Relaxed structures from a DFT study of the etch step (*C)3Si• + Cl2(g) → (*C)3SiCl + Cl(g) (the dangling bond taking Cl from Cl2) on 4H-SiC(0001), with one H on each top Si atom

They can include metastable forms, forms that only their symmetry keeps from distorting, and reference structures, such as a clean host or a free molecule. Many lattices were held, and may come from another functional. Learned potentials proposed many of the starting structures, and made any amorphous part.

A slab (48 C, 2 Cl, 23 H and 48 Si atoms, net moment 1 μB), relaxed in r2SCAN+rVV10 with the first 36 atoms held:
121
Lattice="10.6518 0 0 -5.3259 9.2248 0 0 0 27.5" pbc="T T F"
H 0 0 6
H 5.326 0 6
H 2.663 1.537 6
H 7.989 1.537 6
H 0 3.075 6
H 5.326 3.075 6
H -2.663 4.612 6
H 2.663 4.612 6
H 0 6.15 6
H 5.326 6.15 6
H -2.663 7.687 6
H 2.663 7.687 6
C 0 0 7.098
C 5.326 0 7.098
C 2.663 1.537 7.098
C 7.989 1.537 7.098
C 0 3.075 7.098
C 5.326 3.075 7.098
C -2.663 4.612 7.098
C 2.663 4.612 7.098
C 0 6.15 7.098
C 5.326 6.15 7.098
C -2.663 7.687 7.098
C 2.663 7.687 7.098
Si 3.551 0 7.729
Si 8.877 0 7.729
Si 0.888 1.537 7.729
Si 6.214 1.537 7.729
Si -1.775 3.075 7.729
Si 3.551 3.075 7.729
Si 0.888 4.612 7.729
Si 6.213 4.612 7.729
Si -1.775 6.15 7.729
Si 3.551 6.15 7.729
Si -4.438 7.687 7.729
Si 0.888 7.687 7.729
C 3.55 0 9.614
C 8.876 0.001 9.614
C 0.887 1.538 9.614
C 6.213 1.538 9.615
C -1.776 3.076 9.616
C 3.551 3.075 9.614
C 0.888 4.613 9.615
C 6.214 4.613 9.616
C -1.776 6.15 9.616
C 3.551 6.15 9.614
C -4.439 7.688 9.615
C 0.887 7.687 9.614
Si -0.001 0.001 10.244
Si 5.325 0 10.244
Si 2.663 1.538 10.243
Si 7.988 1.538 10.244
Si 0 3.076 10.244
Si 5.326 3.075 10.244
Si -2.663 4.613 10.246
Si 2.664 4.613 10.244
Si 0 6.15 10.244
Si 5.326 6.151 10.245
Si -2.664 7.687 10.245
Si 2.663 7.688 10.243
C -0.001 0.002 12.124
C 5.324 0 12.123
C 2.663 1.538 12.122
C 7.988 1.539 12.127
C -0.001 3.076 12.127
C 5.326 3.075 12.127
C -2.663 4.613 12.133
C 2.664 4.614 12.123
C 0 6.15 12.127
C 5.326 6.151 12.128
C -2.664 7.688 12.128
C 2.663 7.688 12.122
Si 1.773 0.003 12.76
Si 7.099 -0.001 12.758
Si -0.888 1.538 12.764
Si 4.436 1.537 12.76
Si 1.777 3.076 12.758
Si 7.099 3.073 12.762
Si -0.885 4.613 12.762
Si 4.437 4.613 12.763
Si -3.552 6.153 12.763
Si 1.777 6.151 12.76
Si -0.888 7.688 12.762
Si 4.437 7.69 12.76
C 1.773 0.003 14.647
C 7.098 -0.001 14.643
C 4.436 1.537 14.649
C 1.777 3.077 14.643
C 1.776 6.152 14.648
C 4.436 7.691 14.647
C -0.889 1.539 14.655
C 7.1 3.076 14.663
C -0.887 4.614 14.663
C 4.438 4.614 14.653
C -3.552 6.152 14.668
C -0.889 7.688 14.652
Si -2.662 4.61 15.228
Si 0 0.001 15.275
Si 5.326 0.002 15.271
Si 2.66 1.54 15.27
Si 7.988 1.527 15.279
Si 0.009 3.07 15.278
Si 5.316 3.074 15.278
Si 2.661 4.613 15.27
Si 0.006 6.158 15.278
Si 5.313 6.155 15.277
Si -2.661 7.701 15.277
Si 2.662 7.691 15.27
H 5.327 0.002 16.758
H 2.649 1.544 16.759
H 7.971 1.502 16.762
H 0.039 3.072 16.761
H 5.298 3.06 16.764
H 2.66 4.612 16.758
H 0.028 6.168 16.764
H 5.29 6.172 16.763
H -2.665 7.73 16.763
H 2.664 7.703 16.759
H -5.322 9.218 16.764
Cl -2.692 4.661 17.329
Cl 9.032 2.797 19.128
